compound & space group & case & method & result \\
\hline
Mn-cordierite (Mn₂Al₄Si₅O₁₈) & - & - & r2SCAN+U & gap slope with pressure -27.2 meV/GPa; computed gap slope with log volume 3.62 eV; computed least direct gap slope with log volume 3.85 eV; log moment slope with log volume 0.01; hydrostatic bulk modulus 133 GPa \\
Li₃Ce₃PaSe₈ & R3̄m & - & r2SCAN+rVV10 & distance to the next valence band of its spin 0.27 eV; distance to the valence top of the other spin 1.69 eV \\
BaRh₆Bi₄ & P6̄m2 & - & r2SCAN meta-GGA & states at the Fermi level per eV per atom of its element (Ba 5d) 0.26; states at the Fermi level per eV per atom of its element (Rh 4d) 0.64; states at the Fermi level per eV per atom of its element (Bi 6s) 0.021; states at the Fermi level per eV per atom of its element (Bi 6p) 0.28 \\
Pr2Ni2Cd & P4/mbm & - & r2SCAN meta-GGA & bulk modulus 70 GPa \\
Ru3GaAl2 & Cmmm & - & r2SCAN meta-GGA & shear modulus 114 GPa; Young's modulus 292 GPa; Poisson ratio 0.28; density 8.87 g/cm³; hydrostatic bulk modulus 224 GPa; universal anisotropy index 0.22 \\
TlNpF₅ & Immm & - & r2SCAN+U & electrons per atom (filled shells, Np 5f) 3.7; band centre from the valence band top (filled shells, Np 5f) -0.91 eV; electrons per atom (filled shells, F 2p) 5.5; band centre from the valence band top (filled shells, F 2p) -3.78 eV \\
MgZrAs2 & R-3m & - & r2SCAN meta-GGA & volume 20.8 Å³ per atom \\
MgIn₂ & Immm & - & r2SCAN meta-GGA & reflectance (450 nm) 89 %; reflectance (550 nm) 89 %; reflectance (633 nm) 88 %; reflectance (650 nm) 87 % \\
Ca₃SnH₂ & Cmcm & - & GW (G₀W₀@r2SCAN) & computed least direct gap 0.87 eV; quasiparticle weight at valence top 0.74; quasiparticle weight at conduction bottom 0.74; computed band gap with spin-orbit coupling 0.83 eV; computed least direct gap with spin-orbit coupling 0.83 eV \\
Ca3Ir4Al7 & C2/m & - & r2SCAN meta-GGA & states at the Fermi level per eV per atom of its element (Ca 3d) 0.28; states at the Fermi level per eV per atom of its element (Ir 5d) 0.40; states at the Fermi level per eV per atom of its element (Al 3p) 0.35 \\
TlZrF₅ & P2₁/c & - & HSE06 hybrid DFT & computed least direct gap 5.99 eV; computed band gap with spin-orbit coupling 5.68 eV; computed least direct gap with spin-orbit coupling 5.75 eV \\
Tl₂CuNiCl₆ & I4/mmm & - & r2SCAN+U & electron mass (in the ab plane) 2.1 m_e; electron mass (along c) 8.7 m_e \\
NiRu₄Ga₅ & P4/mmm & - & r2SCAN meta-GGA & electrons per atom (filled shells, Ga 4p) 2.1; band centre from the Fermi level (filled shells, Ga 4p) -4.17 eV \\
MgCu6In & Amm2 & - & r2SCAN meta-GGA & mean Bader charge (Mg) 1.58 e; mean Bader charge (Cu) -0.32 e; mean Bader charge (In) 0.36 e \\
K3Tl2RhO6 & C2/m & - & HSE06 hybrid DFT & computed least direct gap 2.03 eV; computed band gap with spin-orbit coupling 1.81 eV; computed least direct gap with spin-orbit coupling 2.04 eV \\
MgBeGeO4 & I-4 & - & r2SCAN meta-GGA & volume 10.9 Å³ per atom \\
Sr₂Au₆Al & Fm3̄m & - & r2SCAN meta-GGA & field gradient Vzz (Sr) 0.00 ×10²¹ V/m²; field gradient Vzz (Al) 0.00 ×10²¹ V/m² \\
α-pearl ash & - & - & HSE06 hybrid DFT & computed least direct gap 5.23 eV; computed band gap with spin-orbit coupling 5.23 eV \\
CaMg₃₀MnO₃₂ & P4/mmm & - & HSE06 hybrid DFT & sizes of the largest moments within atomic spheres (Mn) 4.21 μB \\
TlMnMoO6 & P312 & - & r2SCAN+U & energy of formation -1.61 eV per atom \\
Y4ScIn2 & R-3m & - & r2SCAN meta-GGA & permittivity at 633 nm (ε1) 0.83; permittivity at 633 nm (ε2) 17 \\
NbS₄ & C2/c & - & GW (G₀W₀@r2SCAN) & computed least direct gap 1.94 eV; quasiparticle weight at valence top 0.74; quasiparticle weight at conduction bottom 0.76; computed band gap with spin-orbit coupling 1.86 eV; computed least direct gap with spin-orbit coupling 1.93 eV \\
Cd3Te2S & P3m1 & - & r2SCAN+rVV10 & electron density of states mass 0.11 m_e; effective density of conduction states at 300 K 9.5e+17 per cm³; distance to the next conduction band 1.74 eV; hole mass 0.63 m_e; hole density of states mass 1.4 m_e; effective density of valence states at 300 K 4.3e+19 per cm³ \\
SrAg₂V₄O₁₂ & P4/nbm & - & r2SCAN meta-GGA & electron mass (in the ab plane) 14 m_e; electron mass (along c) 7.8 m_e \\
La₉Ni₅O₁₉ & Fmm2 & - & r2SCAN+U shifted to the HSE06 gap & refractive index at 589 nm (along a) 2.70; refractive index at 589 nm (along b) 2.78; refractive index at 589 nm (along c) 2.18 \\
RbAlF4 & P4/mmm & - & r2SCAN meta-GGA & quadrupole coupling size (Al) 9.39 MHz; highest NQR line (Al) 2.82 MHz \\
ZrTiNb & Pm & - & r2SCAN meta-GGA & states at the Fermi level 1.15 per eV per atom \\
PtAuSn₂ & P3̄m1 & - & r2SCAN meta-GGA & computed band gap with spin-orbit coupling 0.00 eV \\
Mn₂OF₃ & Imma & - & r2SCAN+U & energy above hull 31 meV/atom; density 4.24 g/cm³ \\
RbNa2Cd2F7 & I4/mmm & - & r2SCAN meta-GGA & mean Bader charge (Rb) 0.92 e; mean Bader charge (Na) 0.90 e; mean Bader charge (Cd) 1.49 e; mean Bader charge (F) -0.81 e \\
Zr₄IrCu & I422 & 193Ir Mössbauer spectrum & r2SCAN meta-GGA & isomer shift against Ir metal (Ir) 2.44 mm/s \\
Ni₅SnS & P4/mmm & - & r2SCAN meta-GGA & states at Fermi level with spin-orbit coupling 0.64 per eV per atom \\